YbNiAl₂ (Cmcm)
functional: r2SCAN meta-GGA
DOS at EF: 1.26 per eV per atom

Sr₃Cu₄Zn₂ (C2/m)
functional: r2SCAN meta-GGA
DOS at EF: 0.56 per eV per atom

VNiPd14 (P4/mmm)
functional: r2SCAN meta-GGA
DOS at EF: 1.10 per eV per atom

Nb4NiGa (P4/mcc)
functional: r2SCAN meta-GGA
DOS at EF: 0.76 per eV per atom

ScZr₇ (Fm3̄m)
functional: r2SCAN meta-GGA
DOS at EF: 1.43 per eV per atom

Ti₁₂CoAl₃ (P4/mmm)
functional: r2SCAN meta-GGA
DOS at EF: 1.02 per eV per atom

Ag₂SbTe₅ (P1̄)
functional: r²SCAN+rVV10
DOS at EF: 0.31 per eV per atom

CaSi (Pnma)
functional: r2SCAN meta-GGA
DOS at EF: 0.33 per eV per atom